Q: What does r²SCAN with semicore states give for a Ga atom (bonded to 5 O at 1.81 to 2.12 Å) in amorphous InGaZnO4 generated with a cooling rate of 270 K/ps (quenched sample no. 5, free of defects) (remark: such values missed their lab check; a learned potential made the glass)?
A: The nuclear quadrupole coupling constant C_Q of ⁷¹Ga is -24.1 MHz.